Computed values

1. low-density amorphous InGaZnO₄ (4.75 g/cm³), O atom (bonded to 1 In, 1 Ga and 1 Zn; 3.87 Å from the defect) at interstitial H (charge -1; as a hydroxyl; nearest metals In at 2.5 Å, Zn at 2.6 Å, In at 2.8 Å, Zn at 2.8 Å and Zn at 2.8 Å): r2SCAN (remark: such values missed their lab check; a learned potential made the glass; metals trap two of the electrons, and in HSE06 such forms are almost never as stable as charge +1; includes a lasting rearrangement of the glass) C_Q(¹⁷O) 4.70 MHz, ηQ 0.29
2. amorphous phase of In-Ga-Zn-O with 1:3:6 cation stoichiometry, O atom (bonded to 1 Ga and 3 Zn at 1.86 to 2.46 Å), defect-free, melt-quenched sample 4: r2SCAN (remark: such values missed their lab check; a learned potential made the glass) C_Q(¹⁷O) -3.02 MHz, ηQ 0.75
3. indium gallium oxide (amorphous, 2 In per 1 Ga), O atom (bonded to 1 In and 2 Ga; 2.46 Å from the defect) at interstitial H (charge -1; as H on metal; nearest metals Ga at 1.5 Å, Ga at 2.6 Å, Ga at 2.9 Å, In at 2.9 Å and In at 3.3 Å): HSE06 on r²SCAN geometries (remark: such values missed their lab check; a learned potential made the glass; usually not the lowest form at this charge; includes a lasting rearrangement of the glass) C_Q(¹⁷O) 6.00 MHz
4. amorphous phase of In-Ga-Zn-O with 2:1:2 cation stoichiometry, O atom (bonded to 3 In and 1 Ga; 3.97 Å from the defect) at interstitial H (charge +1; as a hydroxyl; nearest metals Zn at 2.4 Å, In at 2.5 Å, Ga at 2.5 Å, Ga at 2.5 Å and Zn at 2.6 Å): r2SCAN (remark: such values missed their lab check; a learned potential made the glass) C_Q(¹⁷O) 2.67 MHz, ηQ 0.57
5. amorphous In-Ga-Zn oxide (In:Ga:Zn = 2:3:1), O atom (bonded to 2 In, 1 Ga and 1 Zn at 1.86 to 2.30 Å), defect-free, quenched sample 1: r²SCAN with semicore states (remark: such values missed their lab check; a learned potential made the glass) C_Q(¹⁷O) -1.28 MHz
6. amorphous In-Ga-Zn oxide (In:Ga:Zn = 2:2:1), O atom (bonded to 2 In, 1 Ga and 1 Zn; 3.28 Å from the defect) at interstitial H (charge -1; as a hydroxyl; nearest metals Ga at 2.3 Å, In at 2.5 Å, In at 2.7 Å, In at 2.9 Å and Zn at 3.2 Å): r2SCAN (remark: such values missed their lab check; a learned potential made the glass; metals trap two of the electrons, and in HSE06 such forms are almost never as stable as charge +1) C_Q(¹⁷O) 3.57 MHz, ηQ 0.81
7. amorphous phase of In-Ga-Zn-O with 4:1:1 cation stoichiometry, O atom (bonded to 2 In and 1 Ga at 1.85 to 2.25 Å), defect-free, melt-quenched sample 3: LAK on r²SCAN geometries (remark: such values missed their lab check; a learned potential made the glass) C_Q(¹⁷O) 5.26 MHz
8. indium zinc oxide (amorphous, 2 In per 1 Zn), O atom (bonded to 3 In and 1 Zn; to 4 In and 1 Zn without the defect; 3.99 Å from the defect) at an O vacancy (charge 0; the missing O was bonded to 3 In; nearest metals In at 1.7 Å, In at 1.8 Å, In at 2.8 Å, In at 3.3 Å and In at 3.7 Å): LAK on r²SCAN geometries (remark: such values missed their lab check; a learned potential made the glass) C_Q(¹⁷O) 2.35 MHz